First-principles data

formula  symmetry  case  functional  remark  result  expt.
Pt3NiZn  Cmcm, orthorhombic  FM spin arrangement  r2SCAN  -  density of states within about 0.2 eV of the Fermi level 0.573 states/eV per atom; spin polarisation near the Fermi level -39.46 %; largest spin moment on one atom 0.976 μB  -
Ca2WO4  I4/mmm, tetragonal  -  PBEsol  -  density of states within about 0.2 eV of the Fermi level 0.363 states/eV per atom  -
KBa2PtO6  P4/mmm, tetragonal  -  r2SCAN  doubtful  density of states within about 0.2 eV of the Fermi level 1.117 states/eV per atom  -
Zr5TaSi4  P4/m, tetragonal  -  r2SCAN  -  density of states within about 0.2 eV of the Fermi level 0.594 states/eV per atom  -
IrRh6Cd  P4/mmm, tetragonal  at the lattice parameters of IrRh6Zn  HSE06  doubtful: the average over energy may be far from the value at the Fermi level itself, and can even change the other way  density of states within about 0.2 eV of the Fermi level 0.597 states/eV per atom  -
LaCoAs  I41md, tetragonal  -  HSE06  doubtful: a missing or small moment may come from starting with too little spin, or none  density of states within about 0.2 eV of the Fermi level 0.413 states/eV per atom  -
Cr2Pd3Pt5  Pm, monoclinic  spin polarisation off  PBEsol  -  density of states within about 0.2 eV of the Fermi level 1.151 states/eV per atom; energy relative to the ferromagnetic start 62.28 meV per Cr atom  -
WPdNi2Ge2  P4mm  +1.12% shear strain between [110] and [001]  optPBE-vdW  -  density of states within about 0.2 eV of the Fermi level 0.765 states/eV per atom  -
In5N3As2  R3m, rhombohedral  -  r2SCAN  doubtful  density of states within about 0.2 eV of the Fermi level 0.077 states/eV per atom  -
cubic Laves phase HfMo2  -  -  WC  -  density of states within about 0.2 eV of the Fermi level 0.518 states/eV per atom  -
Heusler MnCo2Si  Fm-3m, cubic  -2% (111) biaxial strain  HSE06  -  density of states within about 0.2 eV of the Fermi level 0.188 states/eV per atom; spin polarisation near the Fermi level 77.45 %; largest spin moment on one atom 3.388 μB  unstrained MnCo2Si (Heusler, Fm-3m): ordered moment = 3.57 μB (for Mn)
ZrCo2Zn  Fm-3m  -  OFR2  -  density of states within about 0.2 eV of the Fermi level 0.297 states/eV per atom; mean Fermi velocity 3.348 10⁵ m/s  -
MoRu3  Pmm2, orthorhombic  -  TASK  -  density of states within about 0.2 eV of the Fermi level 0.848 states/eV per atom; mean Fermi velocity 4.959 10⁵ m/s  -
Pb2HfNbO6  Fm-3m, cubic  -  WC  -  density of states within about 0.2 eV of the Fermi level 0.427 states/eV per atom  -
PtPd2Zn6  C2/m, monoclinic  -  vdW-DF-C09  -  density of states within about 0.2 eV of the Fermi level 0.248 states/eV per atom  -
TaRh2  Cmcm, orthorhombic  -  OFR2  -  density of states within about 0.2 eV of the Fermi level 0.674 states/eV per atom  -
Co6N  P-31m, trigonal  spin polarisation off  PBEsol  -  density of states within about 0.2 eV of the Fermi level 2.474 states/eV per atom; energy relative to the ferromagnetic start 127.5 meV per Co atom  -
PdAs2O6  P-31m  -0.5% biaxial strain in the (10-10) plane  LAK  -  density of states within about 0.2 eV of the Fermi level 0.449 states/eV per atom  -
WCu7  Fm-3m, cubic  at the lattice parameters of WRh7  LDA  doubtful  density of states within about 0.2 eV of the Fermi level 1.168 states/eV per atom; largest spin moment on one atom 0.002 μB  -
FeAuSb4  P2/m, monoclinic  -1.5% (001) biaxial strain  r2SCAN  -  density of states within about 0.2 eV of the Fermi level 0.398 states/eV per atom; energy relative to the unstrained cell 6.425 meV/atom; mean in-plane stress, positive in tension -3.099 GPa  -
VRu7  P-6m2, hexagonal  -  HSE06  -  density of states within about 0.2 eV of the Fermi level 0.687 states/eV per atom  -
Ti3VB4  Cm, monoclinic  [100] axis strained uniaxially by +0.75%  LAK  -  density of states within about 0.2 eV of the Fermi level 0.430 states/eV per atom  -
Ti4PAsSb2  P2/m  -  r2SCAN-L  -  density of states within about 0.2 eV of the Fermi level 0.689 states/eV per atom  -
PtAuSb2  P-3m1, trigonal  at the lattice parameters of PtAuBi2  PBEsol  -  density of states within about 0.2 eV of the Fermi level 0.482 states/eV per atom; mean Fermi velocity 6.078 10⁵ m/s  -
CoPtPd2Si5  P3m1, trigonal  -  r2SCAN+SOC  -  density of states within about 0.2 eV of the Fermi level 0.356 states/eV per atom  -
Zr3NiGe2Si2  Pmm2, orthorhombic  under an applied pressure of 20 GPa  vdW-DF2  -  density of states within about 0.2 eV of the Fermi level 0.373 states/eV per atom  -
dibarium nitride  R-3m, rhombohedral  -  HSE06+D3(BJ)  -  density of states within about 0.2 eV of the Fermi level 0.448 states/eV per atom; mean Fermi velocity 3.581 10⁵ m/s  -
InTeCl  C2/m  on the lattice of RhTeCl  LDA  -  density of states within about 0.2 eV of the Fermi level 0.167 states/eV per atom  -
ZrPd5Ga  P4/mmm, tetragonal  [001] axis strained uniaxially by -1%  r2SCAN+SOC  -  density of states within about 0.2 eV of the Fermi level 0.163 states/eV per atom; energy relative to the unstrained cell 0.481 meV/atom; uniaxial stress, positive in tension -1.225 GPa  -
RuNi2AlC  P4/mmm, tetragonal  -  PBEsol  -  density of states within about 0.2 eV of the Fermi level 0.495 states/eV per atom; shear modulus (Hill average) 103.5 GPa; Young's modulus (Hill average) 271.6 GPa; elastic constant C11 395.4 GPa; elastic constant C12 169.0 GPa; elastic constant C13 128.4 GPa  -
KNp2Te6  Immm  -  r2SCAN  -  density of states within about 0.2 eV of the Fermi level 0.525 states/eV per atom; spin polarisation near the Fermi level 96.78 %; largest spin moment on one atom 3.584 μB  -
USn  R-3m  +1.6% uniaxial strain along [0001]  PBEsol+SOC  -  density of states within about 0.2 eV of the Fermi level 2.359 states/eV per atom; largest spin moment on one atom 1.651 μB; largest orbital moment on one atom, in size 0.793 μB  -